Simulation summary

Ca2GeO4 (Pnma)
functional: PBE0
formation energy: -2.7 eV atom⁻¹